First-principles data

According to GW (G₀W₀@r²SCAN), fluoroperovskite CsCaF3 has a calculated bandgap energy of 11.29 eV.